According to r²SCAN+rVV10, the reaction Al* + 3 F* + 3 Ga(NMe2)3(g) → Al vacancy + Al(NMe2)3(g) + 3 GaF(NMe2)2(g) at a top Al atom (originally bonded to 5 F) on α-AlF₃, (112̄0) surface (1.39 nm² cell) (remark: this method missed its lab check on which materials etch) has a ΔE_rxn per atom removed (overall reaction) of 5.25 eV.
At the r²SCAN+rVV10 level, a ferroelectric o-phase (Pca21) Hf₀.₅Zr₀.₅O₂ (111) layer between two grounded Ru (0001) contacts (6 cation planes thick, ordered alloy, hcp Ru strained to fit the film, abrupt single-domain model, polarization counted from cubic fluorite, with Zr in place of all the outermost cations at its top interface, polarized toward the top interface, at the interface that the polarization points away from) (remark: not checked against measurements) shows an areal density of Hf(film)–Ru(electrode) contacts of 15.5 per nm², a d_min(Hf_film–Ru_electrode) of 3.00 Å and a mean contact distance between the film's hafnium and the electrode's ruthenium atoms of 3.43 Å.
At the r²SCAN with HSE06 band edges level, an interstitial palladium atom (Pdᵢ) in cuprite cuprous oxide (remark: a lower state may be missing; spin-orbit coupling matters here, and is left out; less sure for a partly filled d or f shell) shows a transition level ε(0/-) measured from the VBM of 1.30 eV and a transition level ε(0/-) measured down from the CBM of 0.73 eV.
According to DFT-r2SCAN, an O atom (bonded to 4 Zn; 3.82 Å from the defect) at interstitial H (charge -1; as a hydroxyl; nearest metals Zn at 2.2 Å, Zn at 2.4 Å, Zn at 2.4 Å, Zn at 2.4 Å and Zn at 2.8 Å) in amorphous Ga-Zn-O with Ga:Zn = 1:5 (remark: not checked against measurements; a learned potential made the glass; it may ionize in a larger cell; metals trap two of the electrons, and in HSE06 such forms are almost never as stable as charge +1; includes a lasting rearrangement of the glass; without the cell's charged background, about 0.2 eV higher per unit of positive charge; with the core hole its sign may differ) has an O 1s XPS binding energy shift (initial-state approximation) referenced to the mean of all O sites in the defect-free film of -0.02 eV and a defect-induced initial-state shift in the O 1s binding energy of the same atom of 0.15 eV.